reaction Ru(PhEt)(chd)* + O* → Ru(cyclo[C(CHCH3)CHCHCHCHCH])(chd)* + OH* on Ru(10-11), PhEt: ethylbenzene, chd: 1,3-cyclohexadiene
functional: harmonic transition-state theory on rev-vdW-DF2
remark: this method missed its lab check on barriers; an adsorbed state has a lower form, perhaps behind a barrier
log10 of the forward rate constant in s⁻¹ at 200 °C, per site at unit coverages: -2.8
log10 of the forward rate constant in s⁻¹ at 300 °C, per site at unit coverages: 0.0
log10 of the forward rate constant in s⁻¹ at 400 °C, per site at unit coverages: 2.0

bare θ-TaN(0001), ending in Ta, Mo atom (in ClMo; bonded to Cl, and to 3 Ta of the surface) of reacted MoO2Cl2 (split into ClMo (on Ta), 2 × O (on Ta) and Cl (on Ta)), coverage 1.12 per nm²
functional: RPBE ΔSCF on r²SCAN+rVV10 geometries
remark: not checked against measurements; the surface is metastable, as it has a lower form; other products may be lower; less sure for a transition metal in a compound
vacuum-referenced Mo 3d5/2 binding-energy shift (work function of the adsorbate-free surface added) vs. gas-phase MoO2Cl2 (Mo bonded to 2 O and 2 Cl): -7.21 eV

4H-SiC [P63mc, no. 186], boron-on-carbon substitution paired with a silicon vacancy, on the hexagonal site of C and the quasi-cubic site of Si, net spin 1 μB at charge -2 and 0 μB at charge -3
functional: HISS
remark: the same atoms are lower as another defect; this method missed its lab check
charge-state transition level (2-/3-) referenced to the VBM: 3.00 eV
charge-state transition level (2-/3-) under the CBM: 0.68 eV

Si4O5N2/Si(001), Si atom (bonded to 1 O at 1.62 Å, 1 F at 1.66 Å and 2 Si at 2.31 to 2.35 Å; bonded to the added F; 1.1 Å into the Si from the interface) at a regular Si-Si bond with added F (charge +1; 0.9 Å into the Si from the interface) in a stack
functional: HSE06 ΔSCF
remark: atoms' shifts narrowly missed their lab check; one small model of the interface; the frozen core made Si's shifts 12% too large in test molecules
Si 2p CLS vs. the average BE inside defect-free Si: 2.55 eV

bare Mo(110), ordered monolayer of the alcohol C8H18O (R-OH → RO* + ½ H2, R = octyl), 3.58 molecules per nm², 1 per cell
functional: r²SCAN+rVV10 on rev-vdW-DF2 geometries
remark: not checked against measurements
ΔE_rxn per molecule (vs uncoated surface + gas, negative if favourable): -2.41 eV
bare-surface work function Φ_0: 4.76 eV

reaction Rh(CH2CHCHCH2)(Cp)* + H* → Rh(CH2CHCHCH2)* + CpH* on Rh(211) precovered with 11.2 H per nm², 1.78 nm² cell
functional: RPBE//rev-vdW-DF2
remark: the barrier may be too low, as DFT didn't follow the whole path; DFT didn't follow the whole path
E_TS − E_IS, with the reactants adsorbed separately as the initial state: 0.61 eV

Ta2C [P-3m1], Li migration by the vacancy mechanism, on Ta's site, paired with a vacancy of Ta
functional: PBEsol on r²SCAN geometries
remark: not checked against measurements
impurity–vacancy binding energy (positive if attractive): 1.07 eV

short-circuited TiN(111)/wz-Al0.67Sc0.33N(0001)/TiN(111) heterostructure with each electrode terminated by its Ti plane, 8 cation planes thick, ordered alloy with zigzag chains of the rarer cation, rock-salt TiN strained to fit the film, abrupt single-domain model, with Al in place of all the outermost cations at its top interface, polarized toward the top interface
functional: TASK on r²SCAN+rVV10 geometries
remark: the same calculation in HSE06 missed its lab check; the electrode is strained by up to 5.6%
n-type SBH (polarization away from the interface): 0.85 eV
electron Schottky barrier height with polarization pointing toward the interface: 2.08 eV
Schottky barrier for holes Φ_Bp (P away from the contact): 3.13 eV
hole Schottky barrier height with polarization pointing toward the interface: 1.90 eV